Computed values

Task: estimate the r2SCAN+rVV10 result for Mn4Se3S (space group P-43m).
Answer: formation energy -1.0 eV per atom

Task: estimate the r2SCAN+rVV10, harmonic result for hexagonal RbAuTe (space group P63/mmc, No. 194).
Answer: root-mean-square displacement of Te along one axis at 298 K by r2SCAN with dispersion forces 0.123 Å

Task: estimate the r2SCAN result for CaMgP2 (space group R-3m) (remark: the magnetic order is undecided).
Answer: largest atomic moment 0.21 μB, magnetisation 0.00 T, size of the spin polarisation at Fermi level 0.0 % and lead of parallel spins over the best other order -3 meV per magnetic atom

Task: estimate the HSE06+D3 result for BNH2 (space group Amm2).
Answer: formation energy -0.6 eV per atom

Task: estimate the r2SCAN result for hexagonal Th3Be2Si3H (space group P-62m, No. 189).
Answer: formation energy -0.6 eV per atom

Task: estimate the r2SCAN result for SrGaGe (space group P-6m2).
Answer: density 5.14 g/cm³, energy above competing phases 21 meV/atom and states at Fermi level 0.34 per eV per atom

Task: estimate the r2SCAN result for monoclinic HfNbMo4 (space group C2/m, No. 12).
Answer: density 10.81 g/cm³, energy above competing phases 34 meV/atom, cohesive energy 5.99 eV/atom and states at Fermi level 0.53 per eV per atom

Q: What does r2SCAN give for tetragonal CaNiCuP2 (space group I-4m2, No. 119)?
A: The volume is 15 Å³ per atom.

Q: What does r2SCAN give for rhombohedral Na8Pd3As (space group R-3m, No. 166)?
A: The width of the hyperbolic range of photon energy is 0.00 eV, the chroma C* is 1, the lightness L* is 71, the redness a* is 1, the yellowness b* is 0.00 and the least plasma energy over polarisations is 2.18 eV.

Task: estimate the r2SCAN result for orthorhombic LaYSi2H2 (space group Amm2, No. 38).
Answer: formation energy -0.8 eV per atom

Q: What does r2SCAN give for rhombohedral Sc(H2PO2)3 (space group R-3, No. 148)?
A: The highest vibration at Γ, without the longitudinal shift is 2493 cm⁻¹, the strongest Raman line between 700 and 1400 cm⁻¹ is 1091 cm⁻¹, the scattering efficiency of the strongest Raman line between 700 and 1400 cm⁻¹ is 62.9 10⁻⁹ per cm and steradian, the scattering efficiency of all the Raman lines between 700 and 1400 cm⁻¹, longitudinal ones aside is 201.0 10⁻⁹ per cm and steradian and the share of the strongest Raman line between 700 and 1400 cm⁻¹ in the spectrum's area is 9 %.

Task: estimate the r2SCAN result for rhombohedral PtAu (space group R-3m, No. 166).
Answer: theoretical band gap 0.0 eV
Experimentally, Au0.5Pt0.5 (alloy) has a band gap of 0 eV (metallic, no gap).